Calculated properties

A (100)-oriented surface of PtIn5 intermetallic (space group P2_1/m) (8.3 Å thick film) was studied in BEEF-vdW, where its density of states within about 0.4 eV of the Fermi level equals 0.494 states/eV per atom.

Within DFT-LDA, the cerium rhodium silicide CeRh2Si2 (space group I4/mmm) is found to have a density of states within about 0.4 eV of the Fermi level of 1.872 states/eV per atom, a spin polarisation near the Fermi level of 13.94 % and a largest spin moment on one atom of 0.181 μB. In experiments on it, the ordered moment is 1.8 μB (for Ce).

Pt-site Pd (Pd_Pt) (site 3 of 4) in Sc2Pt9Bi intermetallic (space group P4/mmm) (sublattice concentration 1/18) was studied in HISS, where its density of states within about 0.4 eV of the Fermi level equals 0.370 states/eV per atom.

Mg-site Au (Au_Mg) in ordered Mg0.5Zn0.5Ag (space group Fm-3m) (sublattice concentration 1/8) was studied in DFT (PBEsol), where its density of states within about 0.4 eV of the Fermi level equals 0.280 states/eV per atom.

Within optB88-vdW, a neutral vacancy on the Sc sublattice (V_Sc) (next to 1 As and 5 S) in Sc4AsS3 (space group I4/mmm) (periodic cell with 32 atoms) is found to have a density of states within about 0.4 eV of the Fermi level of 0.443 states/eV per atom.

Within HSE06 hybrid DFT, a neutral Pt-on-Nb antisite defect (Pt_Nb) (site 2 of 2) in a sheet of platinum tin niobium sulfide PtSnNb2S8 (periodic cell with 36 atoms) is found to have a density of states within about 0.4 eV of the Fermi level of 0.140 states/eV per atom.

Within EV93, Ir substituting for Pt in L12 CrPt3 (space group Pm-3m) (1 in 24) (remark: doubtful) is found to have a density of states within about 0.4 eV of the Fermi level of 1.103 states/eV per atom, a spin polarisation near the Fermi level of 55.43 %, a net spin moment of the cell of 21.03 μB and a largest spin moment on one atom of 2.861 μB.

Within HSE06 hybrid DFT, a neutral Cu-on-Ag antisite defect (Cu_Ag) in YAgCuIn intermetallic (space group F-43m) (periodic cell with 32 atoms) is found to have a density of states within about 0.4 eV of the Fermi level of 0.276 states/eV per atom.

Within r2SCAN meta-GGA, Cr-site Mn (Mn_Cr) in HfWCr4 intermetallic (space group F-43m) (sublattice concentration 1/16) is found to have a density of states within about 0.4 eV of the Fermi level of 1.034 states/eV per atom.

the lanthanum indium oxide LaInO (space group P4/nmm) was studied in N12, where its density of states within about 0.4 eV of the Fermi level equals 0.442 states/eV per atom.

A neutral native Co interstitial (Co_i) in niobium cobalt telluride NbCo2Te3 (space group P2_1/m) (periodic cell with 24 atoms) was studied in rVV10, where its density of states within about 0.4 eV of the Fermi level equals 0.827 states/eV per atom, its spin polarisation near the Fermi level equals -39.54 %, its net spin moment of the cell equals 9.454 μB and its largest spin moment on one atom equals 1.706 μB.

Within DFT (PBEsol), La substituting for Sc in Sc2TiSnN (space group P4/mmm) (1 in 12) is found to have a density of states within about 0.4 eV of the Fermi level of 0.813 states/eV per atom.